{"formula": "C21H36O8", "sg": "P1", "xc": "r2SCAN+rVV10", "volume per atom [Å^3/atom]": 8}
{"formula": "LaTcSi", "sg": "P4/nmm", "xc": "r²SCAN", "volume per atom [Å^3/atom]": 22}